- intermetallic Pd₃In (space group Pm3̄m): r2SCAN meta-GGA unscreened plasma energy of free electrons 5.42 eV, plasmonic quality −ε1/ε2 at 633 nm 0.47, sunlight absorbed by an opaque piece 36 %, daylight through a 10 nm film 21 %, mean interband ε2 from 800 to 2500 nm 25
- Ca4CuAl3 (space group Pmm2): r2SCAN meta-GGA unscreened plasma energy of free electrons 3.72 eV, least unscreened plasma energy over polarisations 1.33 eV, lowest plasmon 11.41 eV, plasmonic quality −ε1/ε2 at 633 nm 0.66, sunlight absorbed by an opaque piece 35 %, daylight through a 10 nm film 40 %
- intermetallic Zr₆AgBi₂ (space group P6̄2m): r2SCAN meta-GGA unscreened plasma energy of free electrons 2.83 eV, least unscreened plasma energy over polarisations 1.59 eV, lowest plasmon 15.75 eV, sunlight absorbed by an opaque piece 46 %, daylight through a 10 nm film 24 %, width of hyperbolic range 0.00 eV
- Sc3NbPt12 (space group P4/mmm): r2SCAN meta-GGA unscreened plasma energy of free electrons 3.31 eV, least unscreened plasma energy over polarisations 3.20 eV, lowest plasmon 12.26 eV, sunlight absorbed by an opaque piece 42 %, daylight through a 10 nm film 11 %, width of hyperbolic range 0.00 eV
- intermetallic Mg₃Pt₂Zn₂ (space group C2/m): r2SCAN meta-GGA unscreened plasma energy of free electrons 7.47 eV, lowest plasmon 2.69 eV, width of clear window above plasmon 0.00 eV, plasmonic quality −ε1/ε2 at 633 nm 2.2, sunlight absorbed by an opaque piece 24 %, daylight through a 10 nm film 55 %
- Sc2NiRhIn4 (space group Amm2): r2SCAN meta-GGA unscreened plasma energy of free electrons 3.85 eV, least unscreened plasma energy over polarisations 3.33 eV, lowest plasmon 12.62 eV, sunlight absorbed by an opaque piece 44 %, daylight through a 10 nm film 26 %, width of hyperbolic range 0.00 eV
- intermetallic GaAl₁₁ (space group P6/mmm): r2SCAN meta-GGA unscreened plasma energy of free electrons 9.94 eV, least unscreened plasma energy over polarisations 9.81 eV, lowest plasmon 15.41 eV, plasmonic quality −ε1/ε2 at 633 nm 4.0, sunlight absorbed by an opaque piece 6 %, daylight through a 10 nm film 8 %
- intermetallic MnNi₆Rh (space group P4/mmm): r2SCAN meta-GGA unscreened plasma energy of free electrons 5.83 eV, plasmonic quality −ε1/ε2 at 633 nm 0.38, sunlight absorbed by an opaque piece 31 %, daylight through a 10 nm film 18 %, width of hyperbolic range 0.00 eV, mean interband ε2 from 800 to 2500 nm 43
- intermetallic Sc₄Pd₂CuAu (space group R3̄m): r2SCAN meta-GGA unscreened plasma energy of free electrons 5.45 eV, lowest plasmon 12.03 eV, plasmonic quality −ε1/ε2 at 633 nm 0.86, sunlight absorbed by an opaque piece 38 %, daylight through a 10 nm film 63 %, width of hyperbolic range 0.00 eV
- intermetallic MoZn₂ (space group Fd3̄m): r2SCAN meta-GGA unscreened plasma energy of free electrons 3.27 eV, lowest plasmon 17.31 eV, sunlight absorbed by an opaque piece 41 %, daylight through a 10 nm film 15 %, mean interband ε2 from 800 to 2500 nm 35
- CoNi2 (space group I41/amd): r2SCAN meta-GGA unscreened plasma energy of free electrons 6.68 eV, least unscreened plasma energy over polarisations 6.51 eV, lowest plasmon 11.62 eV, plasmonic quality −ε1/ε2 at 633 nm 0.52, sunlight absorbed by an opaque piece 27 %, daylight through a 10 nm film 18 %
- intermetallic ScMg₃Zr₂ (space group C2/m): r2SCAN meta-GGA unscreened plasma energy of free electrons 2.70 eV, least unscreened plasma energy over polarisations 2.29 eV, lowest plasmon 13.07 eV, plasmonic quality −ε1/ε2 at 633 nm 0.35, sunlight absorbed by an opaque piece 35 %, daylight through a 10 nm film 22 %
- intermetallic Mg₂Pt₉Cu (space group P4/mmm): r2SCAN meta-GGA unscreened plasma energy of free electrons 5.67 eV, least unscreened plasma energy over polarisations 5.33 eV, lowest plasmon 21.13 eV, plasmonic quality −ε1/ε2 at 633 nm 0.73, sunlight absorbed by an opaque piece 27 %, daylight through a 10 nm film 21 %
- intermetallic ZrTa₂W (space group P4/mmm): r2SCAN meta-GGA unscreened plasma energy of free electrons 6.05 eV, least unscreened plasma energy over polarisations 4.92 eV, lowest plasmon 21.13 eV, plasmonic quality −ε1/ε2 at 633 nm 0.05, sunlight absorbed by an opaque piece 38 %, daylight through a 10 nm film 21 %
- intermetallic Y₂Rh₂Cu (space group Immm): r2SCAN meta-GGA unscreened plasma energy of free electrons 4.10 eV, least unscreened plasma energy over polarisations 3.65 eV, lowest plasmon 9.88 eV, sunlight absorbed by an opaque piece 45 %, daylight through a 10 nm film 27 %, width of hyperbolic range 0.00 eV
- Ca₃Pd₆PtB₂ (calcium palladium platinum boride) (space group R3̄m): r2SCAN meta-GGA unscreened plasma energy of free electrons 2.77 eV, least unscreened plasma energy over polarisations 2.26 eV, lowest plasmon 9.50 eV, plasmonic quality −ε1/ε2 at 633 nm 0.27, sunlight absorbed by an opaque piece 39 %, daylight through a 10 nm film 27 %
- TiMoGaC (titanium molybdenum gallium carbide) (space group P6₃mc): r2SCAN meta-GGA unscreened plasma energy of free electrons 3.80 eV, least unscreened plasma energy over polarisations 2.88 eV, lowest plasmon 19.20 eV, sunlight absorbed by an opaque piece 47 %, daylight through a 10 nm film 23 %, width of hyperbolic range 0.04 eV
- NiPdPt2 (space group P4/mmm): r2SCAN meta-GGA unscreened plasma energy of free electrons 6.98 eV, least unscreened plasma energy over polarisations 6.09 eV, lowest plasmon 23.30 eV, plasmonic quality −ε1/ε2 at 633 nm 0.92, sunlight absorbed by an opaque piece 24 %, daylight through a 10 nm film 21 %
- intermetallic Ag₄AuGa₄ (space group I4/mmm): r2SCAN meta-GGA unscreened plasma energy of free electrons 6.44 eV, least unscreened plasma energy over polarisations 5.99 eV, lowest plasmon 10.42 eV, plasmonic quality −ε1/ε2 at 633 nm 1.1, sunlight absorbed by an opaque piece 20 %, daylight through a 10 nm film 16 %
- LaMg3Ir (space group P21/m): r2SCAN meta-GGA unscreened plasma energy of free electrons 3.11 eV, least unscreened plasma energy over polarisations 2.75 eV, lowest plasmon 10.58 eV, plasmonic quality −ε1/ε2 at 633 nm 0.38, sunlight absorbed by an opaque piece 36 %, daylight through a 10 nm film 26 %
- intermetallic Y₄Rh₃Au (space group P4/mmm): r2SCAN meta-GGA unscreened plasma energy of free electrons 4.86 eV, lowest plasmon 11.39 eV, plasmonic quality −ε1/ε2 at 633 nm 0.74, sunlight absorbed by an opaque piece 39 %, daylight through a 10 nm film 51 %, width of hyperbolic range 0.00 eV
- intermetallic MgZn₃Ga (space group P2₁/m): r2SCAN meta-GGA unscreened plasma energy of free electrons 6.01 eV, least unscreened plasma energy over polarisations 5.04 eV, lowest plasmon 12.31 eV, plasmonic quality −ε1/ε2 at 633 nm 0.49, sunlight absorbed by an opaque piece 24 %, daylight through a 10 nm film 9 %
- Er₃Pd₈Sb₄ (erbium palladium antimonide) (space group Fm3̄m): r2SCAN meta-GGA unscreened plasma energy of free electrons 2.53 eV, lowest plasmon 13.44 eV, sunlight absorbed by an opaque piece 46 %, daylight through a 10 nm film 38 %, mean interband ε2 from 800 to 2500 nm 36
- intermetallic NiPdCuGa (space group F4̄3m): r2SCAN meta-GGA unscreened plasma energy of free electrons 6.59 eV, lowest plasmon 14.12 eV, plasmonic quality −ε1/ε2 at 633 nm 0.25, sunlight absorbed by an opaque piece 35 %, daylight through a 10 nm film 30 %, mean interband ε2 from 800 to 2500 nm 19
- intermetallic LaMgRu (space group Cmce): r2SCAN meta-GGA unscreened plasma energy of free electrons 2.17 eV, least unscreened plasma energy over polarisations 1.83 eV, lowest plasmon 11.58 eV, sunlight absorbed by an opaque piece 50 %, daylight through a 10 nm film 23 %, width of hyperbolic range 0.00 eV
- Ta₄CSe₅ (space group C2/m): r2SCAN meta-GGA unscreened plasma energy of free electrons 2.58 eV, least unscreened plasma energy over polarisations 1.15 eV, lowest plasmon 21.48 eV, sunlight absorbed by an opaque piece 56 %, daylight through a 10 nm film 33 %, width of hyperbolic range 0.46 eV
- Y₂ReB₆ (yttrium rhenium boride) (space group Pbam): r2SCAN meta-GGA unscreened plasma energy of free electrons 2.33 eV, least unscreened plasma energy over polarisations 1.26 eV, lowest plasmon 18.97 eV, sunlight absorbed by an opaque piece 57 %, daylight through a 10 nm film 32 %, width of hyperbolic range 0.00 eV
- intermetallic FeRhAu₂ (space group P4mm): r2SCAN meta-GGA unscreened plasma energy of free electrons 5.71 eV, least unscreened plasma energy over polarisations 5.65 eV, plasmonic quality −ε1/ε2 at 633 nm 0.35, sunlight absorbed by an opaque piece 32 %, daylight through a 10 nm film 20 %, width of hyperbolic range 0.00 eV
- Ru₆Ga₅Ge (ruthenium gallium germanide) (space group Cmmm): r2SCAN meta-GGA unscreened plasma energy of free electrons 6.62 eV, least unscreened plasma energy over polarisations 6.09 eV, lowest plasmon 1.84 eV, width of clear window above plasmon 0.00 eV, sunlight absorbed by an opaque piece 37 %, daylight through a 10 nm film 42 %
- Cu₅Al₂Si (copper aluminum silicide) (space group Pbam): r2SCAN meta-GGA unscreened plasma energy of free electrons 6.18 eV, least unscreened plasma energy over polarisations 5.77 eV, lowest plasmon 17.74 eV, plasmonic quality −ε1/ε2 at 633 nm 0.55, sunlight absorbed by an opaque piece 29 %, daylight through a 10 nm film 19 %
- intermetallic ZrPdPtZn (space group F4̄3m): r2SCAN meta-GGA unscreened plasma energy of free electrons 5.08 eV, lowest plasmon 13.10 eV, plasmonic quality −ε1/ε2 at 633 nm 0.25, sunlight absorbed by an opaque piece 39 %, daylight through a 10 nm film 46 %, mean interband ε2 from 800 to 2500 nm 49
- Sc₂PtSb (scandium platinum antimonide) (space group Amm2): r2SCAN meta-GGA unscreened plasma energy of free electrons 3.19 eV, least unscreened plasma energy over polarisations 2.12 eV, lowest plasmon 14.40 eV, sunlight absorbed by an opaque piece 51 %, daylight through a 10 nm film 19 %, width of hyperbolic range 0.22 eV